First-principles data

Compound; Symmetry; System; Method; Remark; E_surf [J m⁻²]; lab value
YSc5N6; C2/m; (100) surface, 6.9 Å film; r2SCAN meta-GGA; doubtful: it includes the strain energy of another functional's geometry; 1.53; -
TiVWN3(010) slab; Amm2, no. 38; 8.5 Å film; DFT-LDA; doubtful: it includes the strain energy of another functional's geometry; 3.48; -
Cs2BrCl; R-3m; (11-20) surface, 7.5 Å film; DFT (PBEsol); -; 0.20; -
Ta3B4; Immm; (010) surface, 6.5 Å film; DFT (PBEsol); -; 4.05; -
FeB-type TiSi(001) slab; -; 7.4 Å film; PET-OMAD-S (machine-learned potential); -; 2.49; -
Zr2NbCN2(010) slab; Imm2, no. 44; 4.5 Å film; optB88-vdW; doubtful: it includes the strain energy of another functional's geometry; 1.71; -
beta-Si3N4(0001) slab; P63/m, no. 176; 5.8 Å film; r2SCAN meta-GGA; doubtful: it includes the strain energy of another functional's geometry; 2.92; Si3N4 (phase not stated): mean surface energy 1.8 J/m² (clean powder surface)
Hf2CuAl3(010) slab; Cm, no. 8; 4.3 Å film; DFT (PBEsol); -; 1.78; -
Na3PS4; I-43m; (001) surface, 10.4 Å film; DFT (PBEsol); -; 0.31; -
NbW2CrP2(110) slab; P4mm, no. 99; 6.8 Å film; PBE+rVV10L; doubtful: it includes the strain energy of another functional's geometry; 2.01; -
NiCuZn2(110) slab; Pmmm, no. 47; 10.4 Å film; r2SCAN meta-GGA; doubtful: it includes the strain energy of another functional's geometry; 1.41; -
NaCuAs(11-20) slab; P63/mmc, no. 194; 8.1 Å film; DFT (PBE); -; 0.74; -
Ruddlesden-Popper Ba2PbO4(001) slab; I4/mmm, no. 139; 13.4 Å film; revPBE+D3(BJ); doubtful: it includes the strain energy of another functional's geometry; 0.79; -
Mg2AsCl(11-20) slab; R3m, no. 160; 10.9 Å film; SCAN; doubtful: it includes the strain energy of another functional's geometry; 0.05; -
Si2CGe(100) slab; Pmn21, no. 31; 5.2 Å film; WC; doubtful: it includes the strain energy of another functional's geometry; 1.44; -
CsCuCl2Br(100) slab; Cmcm, no. 63; 10.8 Å film; DFT (PBEsol); -; 0.15; -